Simulation summary

HSE06 hybrid DFT gives ZnMnSnSe4 (Imma) a calculated bandgap of 0.00 eV.

r2SCAN meta-GGA predicts that rhombohedral BaIr$_{2}$Zn (R3m) has a magnitude of C$_{Q}$(Zn) of 36.9 MHz and a highest zero-field quadrupole resonance frequency of the Zn nuclei of 11.1 MHz.

r2SCAN meta-GGA predicts that tetragonal Sr$_{2}$Cu$_{4}$Sn$_{3}$Ge (P$\bar{4}$m2) has a V/N of 21.2 Å³ per atom.

r2SCAN meta-GGA gives orthorhombic CaMg$_{14}$Bi (Amm2) a density of states at the Fermi energy of 0.38 per eV per atom.

r2SCAN meta-GGA predicts that tetragonal FeNi$_{2}$Pt (P4/mmm) has a mean Bader charge on iron atoms of 0.75 e, a mean Bader charge on nickel atoms of 0.08 e and a mean Bader charge on platinum atoms of -0.91 e.

r2SCAN+rVV10 predicts that monoclinic Rb$_{2}$LiNp$_{2}$S$_{6}$ (C2/m) has an effective mass of holes in the b direction of 1.6 m₀, a hole eff. mass (a direction) of 4.8 m₀ and an effective mass of holes along c* of 30 m₀.

r2SCAN meta-GGA predicts that rhombohedral CaNi$_{2}$Sb (R$\bar{3}$m) has a Ca 3d partial density of states at the Fermi level per eV per Ca atom of 0.20, a Ni 3d partial density of states at the Fermi level per eV per Ni atom of 0.69, a Sb 5s partial density of states at the Fermi level per eV per Sb atom of 0.016 and a Sb 5p partial density of states at the Fermi level per eV per Sb atom of 0.45.

r2SCAN meta-GGA predicts that monoclinic La$_{3}$Zn$_{4}$Si$_{2}$ (C2/m) has a bulk resistivity times mean free path along the axis where the product is largest of 40.4 ×10⁻¹⁶ Ω m².

r2SCAN meta-GGA predicts that hexagonal MgAg$_{6}$Al$_{6}$ (P6/mmm) has a real relative permittivity (n² − k²) at 633 nm of -16 and an ε″(633 nm) of 26.

r2SCAN meta-GGA gives orthorhombic YZn$_{10}$Al$_{2}$ (Fmmm) a mean Bader basin volume V$_{Bader}$ of Y of 16.3 Å3, a mean Bader basin volume V$_{Bader}$ of Zn of 16.1 Å3 and a mean Bader basin volume V$_{Bader}$ of Al of 12.0 Å3.

r2SCAN meta-GGA predicts that orthorhombic HfTi$_{3}$Sb$_{2}$ (Pmc2$_{1}$) has a magnetic moment of 0.00 Bohr magnetons per atom.

r2SCAN meta-GGA predicts that tetragonal Mn$_{2}$Ga$_{5}$ (P4/mbm) has a spectral reflectance R(λ) at 450 nm of 50 %, a spectral reflectance R(λ) at 550 nm of 57 %, a spectral reflectance R(λ) at 633 nm of 61 % and a spectral reflectance R(λ) at 650 nm of 61 %.

r2SCAN+U+rVV10 predicts that monoclinic CsNiMnCl$_{6}$ (C2) has a nearest-neighbour Mn–Cl distance of 2.32 Å, a nearest-neighbour Ni–Cl distance of 2.35 Å and a nearest-neighbour Cs–Cl distance of 3.41 Å.

r2SCAN+rVV10 shifted to the HSE06 gap predicts that monoclinic PbGaBrCl$_{4}$ (C2/m) has a refractive index for 589 nm light polarised parallel to the b-axis of 1.83, a refractive index at 589 nm for light polarized at 24° to a of 1.88 and a n(589 nm) at 47° from c of 1.92.

r2SCAN meta-GGA predicts that HfZr2Ni4P4 (Pm) has a density of states at the Fermi energy of 0.22 per eV per atom.

r2SCAN meta-GGA predicts that Ca3Pt2Ge2 (Pbcm) has a mean Bader charge on calcium atoms of 1.38 e, a mean Bader charge on platinum atoms of -1.37 e and a mean Bader charge on germanium atoms of -0.69 e.